Calculated properties

| Formula | System | Functional | Remark | Segregation energy at the most stable site, relative to a substitutional site in bulk Cu (negative = favorable segregation) [eV] |
|---|---|---|---|---|
| Bi at the Σ9 (221)[1-10] symmetric tilt grain boundary in fcc Cu | one solute atom per 0.77 nm² | r2SCAN meta-GGA | this method missed its lab check | -0.64 |